HSE06 run on SrGe4O9 (P321) finished: calculated minimum direct band gap = 5.22 eV, calculated band-gap energy (incl. SOC) = 5.22 eV, ρ = 4.84 g/cm3, ΔE vs. competing phases = -18 meV per atom
PBE0 run on orthorhombic InAsO₃ (Pnma, orthorhombic) (remark: without LO-TO splitting) finished: highest optical phonon frequency at Γ = 727 cm⁻¹
self-consistent phonons (a learned potential corrected by r2SCAN, on DFT's structure as the potential relaxed it when warm) run on orthorhombic indium titanate (Pnma, orthorhombic) finished: vibrational free energy at 300 K from SCPH with an r2SCAN-corrected potential = 37.5 meV per atom, SCPH atomic volume at 300 K using an r2SCAN-corrected potential = 12.01 Å³ per atom, degree of anharmonicity at 300 K (SCPH, machine-learned potential corrected to r2SCAN) = 0.235
r²SCAN run on Zn2SeS (P-4m2) finished: r2SCAN-BTE phonon thermal conductivity at 300 K, maximised over all directions = 19.94 W/m·K, increase in κL from natural abundance to isotopically pure at 300 K in r2SCAN = 5.1 %
r²SCAN run on hexagonal LaIr₆B₄ (P6/mmm, hexagonal) finished: total magnetic moment per atom = 0.0 μ_B/atom
r2SCAN+rVV10 run on tetragonal indium(III) arsenide (P4₂/mnm, tetragonal) finished: total magnetic moment per atom = 0.0 μ_B/atom
r²SCAN run on monoclinic Y₅Ir₂O₁₂ (C2/m, monoclinic) finished: total magnetic moment per atom = 0.0 μ_B/atom
Meep, on r2SCAN with the gap of HSE06 run on monoclinic MgBe₂Se₃ (Cc, monoclinic) finished: metalens zone efficiency at 532 nm = 49.3 %
phonons alone in r2SCAN, at 300 K run on Hf3Te2 (I4/mmm) finished: electronic mean free path ℓ at T = 300 K calculated with r²SCAN = 5.5 nm
r²SCAN run on orthorhombic CaCuAs₂ (Pnma, orthorhombic) finished: electrical resistivity due to phonon scattering at 300 K in the direction of highest conductivity, calculated with r²SCAN = 43.44 uOhm cm
HSE06 run on tetragonal CuAl₃P₂Se₂ (P-4m2, tetragonal) finished: κL along the highest-κL direction (BTE, HSE06, 300 K) = 10.73 W/m·K
r²SCAN run on cubic Ta₄Co₂C (Fd-3m, cubic), (311) face finished: surface energy σ = 3.2 J/m²
r²SCAN run on Heusler ScAg₂In finished: formation energy from the elements = -0.3 eV/atom
r2SCAN+rVV10 run on Sr3SiO (Pnma), (110) surface finished: surface energy σ = 0.9 J/m²
r2SCAN+rVV10 run on SrO2 (Pnma) finished: formation energy from the elements = -2.1 eV/atom; vs measured: SrO2 (I4/mmm): formation enthalpy = -641.42 kJ/mol (298 K)
RPBE against the same mixture relaxed again run on Ti4N5 (I4/m), compare: mixture finished: RPBE formation energy with respect to the mixture of competing phases = 66 meV per atom